Simulation summary

At the harmonic transition-state theory on RPBE//rev-vdW-DF2 level, the reaction RhCp(CO)2* → Rh(CO)2* + (Cp)* on Rh(111) (remark: a ligand is bound by another atom than usual; it probably has a faster way to split; DFT didn't follow the whole path) shows a log10 of the site-normalized backward rate constant in s⁻¹ at unit coverages, 300 °C of 6.1.